hybrid DFT (HSE06) run on W-site Lu in free-standing 2H-WSe2 single layer (remark: a lower bound, as the guest's own compounds aren't counted; not checked against measurements) finished: uncharged-defect formation energy (W-rich, μ_Lu from bulk hcp Lu) = 0.06 eV, uncharged-defect formation energy (Se-rich, μ_Lu from bulk hcp Lu) = -1.89 eV